hybrid DFT (HSE06) predicts that the BaCu (112̄0) surface (space group R3̄m) (8.7 Å thick film) (remark: doubtful: it includes the strain energy of another functional's geometry) has a specific surface energy of 0.5 J/m2.
hybrid DFT (HSE06) gives a neutral Ca-on-Mg antisite in Ca4Mg3 (space group R-3) (28-atom cell, Ca-rich) (remark: doubtful: it includes the strain energy of another functional's geometry) a ΔEf of 0.3 eV.
PET-OMAD-S (machine-learned potential) predicts that the beta-Sr₂GeN₂ (110) surface (7.3 Å thick film) has a specific surface energy of 0.8 J/m2.
r2SCAN+SOC predicts that the YScAl₂N₄ (112̄0) surface (space group R3m) (4.7 Å thick film) has an electron affinity χ of 2.3 eV.
DFT (PBEsol) predicts that the CdHgZn₃Te₅ (010) surface (space group Cm) (4.4 Å thick film) has an ionization potential of 5.3 eV.
mTASK gives the TiCu₂ (101̄0) surface (space group P6/mmm) (7.3 Å thick film) a calculated VBM–CBM gap of 0.0 eV.
hybrid DFT (HSE06) predicts that CaZrIr2Al (space group I-4m2) has an average DOS within approximately ±0.2 eV of the Fermi level of 0.375 states/eV per atom.
MACE-MPA-0 (machine-learned potential) predicts that the RbNiInCl₆ (112̄0) surface (space group P312) (6.3 Å thick film) has a specific surface energy of 0.1 J/m2.